Computed values

crystal  symmetry  functional  magnetization M [μ_B/atom]
Cu2MgSiSe4  Pmn21  HSEsol  0.00
Ba2Ti6O13  C2/m  r²SCAN  0.00
ordered ZnTe0.5S0.5  Cm, monoclinic  r²SCAN  0.00
HfTe4  P4/mcc, tetragonal  HSE  0.00
ordered Ba0.5Sr0.5Cu2V2O8  I-42d, tetragonal  r2SCAN+U  0.00
disodium metasilicate  Cmc21, orthorhombic  r²SCAN  0.00
Ag4Hg3Sn2Se9  P1  r2SCAN+rVV10  0.00
CaMg4Zn2  P42/mnm  r²SCAN  0.00
NaAs  P21/c, monoclinic  r²SCAN  0.00
AsPO5  P212121, orthorhombic  r²SCAN  0.00
Gd5Ru2O12  C2/m, monoclinic  r²SCAN  0.00
CaLaMgSbO6  Pc  r2SCANh  0.00